HfZrO4 in Cmmm, Pd on Hf's site by G0W0 from r2SCAN + r2SCAN relaxation energies (remark: less sure for a partly filled d or f shell; a charge may not be stable; the host's gap may be too narrow; not converged with the cell's size; not checked against measurements) → transition level above valence band (0/-1) 2.44 eV
alpha-Al2O3 in R-3c, interstitial Al, net spin 1 μB at charge 0 and 0 μB at charge -1, in a metastable form at charge -1 by HSE → transition level above valence band (0/-1) 7.43 eV, transition level below conduction band (0/-1) 0.69 eV
4H-SiC, C-on-Si antisite adjacent to a Sc-on-Si substitution, lowest formation energy configuration for each q by DD-r2SCAN (remark: its two charges lie on unlike sites or axes; not checked against measurements) → transition level above valence band (+1/0) 0.13 eV, pressure coefficient of the transition level's height above the valence band (+1/0) 29 meV/GPa, pressure coefficient of the transition level's depth below the conduction band (+1/0) -26 meV/GPa
stibnite Sb2S3, Hf-on-Sb substitution, at the 4c position, 5 × S at ⟨d⟩ = 2.70 Å by HSE (remark: spin-orbit coupling matters here, and is left out; less sure for a partly filled d or f shell; this method missed its lab check) → transition level above valence band (+1/-1) 1.46 eV, transition level below conduction band (+1/-1) 0.38 eV
Si, Sn substitutional adjacent to interstitial Ni, total spin moment of 1 μB in the +1 charge state and 0 μB in the 0 charge state by DD-r2SCAN (remark: the pair isn't bound at some charges) → transition level above valence band (+1/0) 0.10 eV, transition level below conduction band (+1/0) 1.05 eV
monoclinic ZrO2 in P21/c, Au on Zr's site, net spin 1 μB at charge +2 and 0 μB at charge +1, in a metastable form at charge +1 by DD-r2SCAN (remark: the host itself traps this carrier about as well) → transition level above valence band (+2/+1) 0.78 eV, transition level below conduction band (+2/+1) 5.23 eV
hexagonal GeO2, Be-on-Ge substitution by DD-RSH-CAM (remark: not converged with the cell's size; the carriers may be the host's own; a charge may not be stable; the host's gap may be too wide) → transition level above valence band (+4/+3) 1.44 eV, transition level below conduction band (+4/+3) 6.94 eV
GaN, Ge-on-Ga substitution adjacent to a Ga vacancy, total spin moment of 1 μB in the -1 charge state and 0 μB in the -2 charge state by DD-r2SCAN → transition level above valence band (-1/-2) 2.18 eV, transition level below conduction band (-1/-2) 1.51 eV